First-principles data

Crystal	System	Method	Remark	net number of Pt atoms deposited per unit area per cycle at 200 °C [atoms/nm²]	net number of Si atoms deposited per unit area per cycle at 200 °C [atoms/nm²]
AB-type thermal ALD of PtSi (A = PtF₆, B = SiH₂I₂) on Si-terminated PtSi(011) (cell axes b < a < c)	doses: 10 Pa for 2 s then 100 Pa for 10 s, with 5 s purges	a mean-field microkinetic model on RPBE//rev-vdW-DF2 (worse than guessing on published processes)	this model missed its lab check; saturation is unsure, as dense layers rebuild the surface; no growth of PtSi; that may be false, as this functional puts deposition too far uphill	0.00	0.00